uncharged aqueous species [Cd(C2H3O2)(OH)(H2O)3], distorted trigonal bipyramidal, singlet, ligand bound by 1 carboxyl O; ligand, in any protonation state: acetate | B3LYP-D4/C-PCM with no outer waters | Cd–O(carboxyl) distance 2.224 Å | d(Cd–OH) 2.122 Å | min. Cd–water bond length 2.364 Å | longest Cd–OH2 bond length 2.439 Å